First-principles data

harmonic transition-state theory on r2SCAN+rVV10//rev-vdW-DF2 run on reaction Ti(N(CH3)2)3(Cp)* → Ti(N(CH3)2)2(Cp)* + N(CH3)2* on Si-terminated C54-TiSi2(111) precovered with 13.2 H per nm², A = 1.82 nm² (remark: the same calculation in rev-vdW-DF2 missed its lab check on clean surfaces' barriers; the surface itself rearranges; counts from the reactant's rearranged layer; the top may be too high, as its layer is in a higher form than the reactant's; the search may have missed a lower arrangement of the layer; may include a further rebuilding of the surface; may be too fast, as any rise to the separated fragments isn't counted) finished: log10 of the reactive sticking coefficient at 300 °C, neglecting site blocking by the layer = -9.2
TASK run on near-interface V_As in a pseudomorphic Al₀.₂₅Ga₀.₇₅As/GaAs(001) heterostructure, 3.5-Å depth into GaAs relative to interface 1, bonded to 4 Ga atoms (remark: one site in one model; a metastable level in HSE06; the same calculation in HSE06 missed its lab check) finished: E(+1/0) − E_V, with E_V of GaAs = 0.68 eV, E(0/-1) − E_V, with E_V of GaAs = 0.58 eV
LAK on r2SCAN geometries run on amorphous In-Ga-Zn oxide (In:Ga:Zn = 1:3:2), H atom (of a hydroxyl; nearest O at 0.997 and 1.67 Å; its O has Ga at 1.91 Å (which has 4 O), Ga at 1.94 Å (5 O)) at interstitial H (charge +1; as a hydroxyl; nearest metals Ga at 2.4 Å, Ga at 2.5 Å, Ga at 2.5 Å, Zn at 2.6 Å and In at 3.1 Å) (remark: such values missed their lab check, which had only other elements; a learned potential made the glass) finished: electric quadrupole coupling constant C_Q of the ²H nucleus = 0.195 MHz, η_Q = 0.08
HSE run on sapphire (aluminium oxide), Cu-Ca pair (Cuᵢ–Ca_Al), charge +1, spin 1/2, about C1 symmetry, nucleus: Al with 6 O at 1.81 to 2.01 Å and 1 Cu at 2.23 Å, 2.23 Å from the atom with the most spin finished: ²⁷Al C_Q = -2.02 MHz, quadrupolar asymmetry parameter η_Q = 0.39, local spin population from Voronoi analysis = -0.004 electrons, spin-up minus spin-down s occupation in the atom's PAW sphere = -0.001 electrons, integrated p spin density inside the atomic PAW sphere = -0.001 electrons, d contribution to the site's PAW-sphere spin magnetisation = -0.001 electrons
PBEsol on r2SCAN geometries run on cubic hafnium monocarbide (Fm3̄m, no. 225), vacancy-assisted Ga migration, occupying the Hf lattice site, associated with a missing Hf atom (remark: the same calculation in r2SCAN missed its lab check; a lower resting form isn't counted; a lower path may be missing) finished: activation energy of diffusion at a fixed vacancy concentration = 2.57 eV
GGA-PBEsol run on (111) surface of MgO, hydroxylated with 13.1 bridging OH per nm², band of the symmetric C-H stretch of CH3 bonded to N (one mode per cell) at the reacting site after the step O-H* + Hf(NMe2)4 → O-Hf(NMe2)3* + HNMe2, simulation cell of 0.9 nm² (remark: such values missed their lab check in r2SCAN+rVV10; the product may have lower forms) finished: harmonic frequency = 2836 cm^-1
LAK on r2SCAN geometries run on amorphous In-Ga-Zn oxide (In:Ga:Zn = 1:4:1), Ga atom (bonded to 5 O; 3.85 Å from the defect) at an O vacancy holding one H (charge +1; as H on metal; the missing O was bonded to 2 Ga; nearest metals Ga at 1.8 Å, Ga at 2.4 Å, Zn at 2.7 Å, Ga at 2.9 Å and Zn at 3.0 Å) (remark: such values missed their lab check; a learned potential made the glass) finished: ⁷¹Ga quadrupole coupling constant (C_Q) = 15.2 MHz
r²SCAN run on amorphous In-Ga-O with In:Ga = 1:5, O atom (bonded to 1 In and 2 Ga; 2.97 Å from the defect) at an O vacancy (charge +2; the missing O was bonded to 1 In and 2 Ga; nearest metals Ga at 2.2 Å, In at 2.3 Å, Ga at 2.7 Å, Ga at 2.9 Å and Ga at 3.3 Å) (remark: such values missed their lab check; a learned potential made the glass) finished: ¹⁷O C_Q = 3.68 MHz, η_Q = 0.83
transition-state theory on r2SCAN+rVV10 run on isolated Bi adatom at the A step of stepped Zn(0001) (square microfacet) (remark: this method missed its lab check on barriers; only a scale, as the barrier is under 3 kT) finished: single-path rate of terrace migration by hopping at 250 °C = 1.5e+11 s⁻¹, single-path rate of terrace migration by hopping at 400 °C = 2.5e+11 s⁻¹
ωB97M-V//r2SCAN+rVV10 run on clean (110) surface of InSb, reaction In(CH3)3(g) → In(CH3)2* + CH3* (dissociative adsorption; In(CH3)2 goes to the Sb atom and CH3 to the In atom) at two bonded surface atoms (bare In and bare Sb), surface supercell of 1.80 nm² (remark: not checked against measurements) finished: adsorption energy of the reactant before it reacts (negative values mean binding) = -0.84 eV, product energy referenced to the separated reactants = -1.45 eV
ωB97M-V/SMD//B3LYP-D4 run on the intermediate in the aqueous oxidation of the Si-Si bond of Si(SiH3)3-SiH3 (a cluster model of silicon) by ClO⁻, 3 further explicit waters, etchant at 1 mol/L, multistep oxidation; at this point: with the bond whole finished: Wiberg bond index (WBI) for the Si-Si bond to the departing group = 0.95, IAO partial charge of the central Si = -0.20 e, IAO partial charge of the leaving silicon atom = 0.52 e
RPBE//rev-vdW-DF2 run on reaction Co(acac)2* → Co(acac)* + acac* on Si-terminated CoSi2(111) precovered with 6.1 Co per nm², 1.49 nm² cell, acac: acetylacetonate (remark: the barrier may be too high, as the path starts above the reactants' lowest state) finished: forward activation barrier from the adsorbed reactant = 0.63 eV, transition-state energy relative to the gas-phase reactant = 0.29 eV, E_TS(covered) − E_TS(clean), both relative to the gas phase = -0.74 eV
PBEsol (partly with r2SCAN force constants) + T-matrix run on silicon, Ag interstitial defect (Agᵢ), q = +1 (remark: not checked against measurements) finished: frequency of the lowest phonon-scattering resonance, sharp or broad, determined from scattering phase shifts = 2.0 THz
rev-vdW-DF2//r2SCAN+rVV10 run on clean Si(001)-2×1, with its top layer of Ge, neutral S atom on Si's site, 2.36 nm² cell (remark: r2SCAN+rVV10 missed its lab check; includes a rearrangement of the surface; may include the trapping of the dopant's carrier) finished: E_seg(9→4), site below a dimer row, negative = favourable = -1.19 eV
harmonic transition-state theory on rev-vdW-DF2 run on dissociation of adsorbed SiHCl₃ into adsorbed SiHCl₂ and Cl on the I-covered, Si-terminated NbSi₂(101̄2) surface (5.2 I nm⁻²), A = 1.53 nm² (remark: this method missed its lab check on clean surfaces' barriers) finished: log10 of the backward rate constant in site⁻¹ s⁻¹ at 300 °C and unit coverages = -6.2, log10 of the reactive sticking coefficient at 300 °C, neglecting site blocking by the layer = -13.8
r²SCAN run on excess Co atom in non-crystalline Nb₂O₅, net charge 0, mean of the cells (remark: a learned potential made the glass; charge or spin leaves the guest in some cells) finished: QTAIM charge of Co at the start of migration = 0.93 e, net magnetic moment (spin) before the hop = 1 μB, minimum Co–neighbour separation at the beginning of the migration path = 1.97 Å, network deformation energy of the glass in the initial configuration of the diffusion hop = 1.16 eV